Simulation summary

Compound, Space group, Case, Theory, Remark, Electron effective mass [m₀]
In3Ga2P3As2, Imm2, -0.75% biaxial strain in the (010) plane, DFT-LDA, -, 0.04
HfSiO₄ (hafnium(IV) silicate), P2₁, (001) in-plane biaxial strain of -3%, r²SCAN, -, 0.64
ordered Sc₀.₇₅In₀.₂₅N, Cmmm, "under uniaxial strain of +2% in the [001] direction, other dimensions fixed", revPBE, -, 0.33
Ga3PAsSb, Imm2, -, GGA-PBEsol, doubtful: the gap is so narrow that the bands may be inverted, 0.03
Ag₂TaNbO₆, R-3, -1% [0001] uniaxial strain, GGA-PBEsol, -, 0.45
NaBiHf₂O₆, P4/mmm, -, WC, -, 0.42
ZnV₂O₆ (zinc metavanadate), C2, (001) in-plane biaxial strain of +2.25%, GGA-PBEsol, "doubtful: the k-points may have missed a band edge, or a crossing of bands", 4.26
Rb₃NbTe₄, I-42m, -, GGA-PBEsol, -, 1.06
α-selenium(I) bromide, -, under 2 GPa pressure, DFT-LDA, -, 0.31
Li₂SnWO₆, R3, -, vdW-DF-cx, -, 0.73
ordered MgSe₀.₇₅S₁.₂₅, P1, -, DFT-LDA, -, 0.19
LuAlHfO₅, Amm2, -, mBJ, -, 0.68
Zn3SSeTe, P3m1, -0.75% biaxial strain in the (0001) plane, GGA-PBE, doubtful: the gap is so narrow that the bands may be inverted, 0.09
ordered WS₀.₇₅Se₁.₂₅, P3m1, (0001) in-plane biaxial strain of +2%, r²SCAN+D3(BJ), -, 0.40
Ge₇S₃Se₄, R3m, "ordering with R3m symmetry, 29% of pairs unlike", GGA-PBE, -, 0.27
MgZnSc₄O₈, F-43m, using the MgZnIn₄O₈ cell parameters, GGA-PBEsol, -, 0.47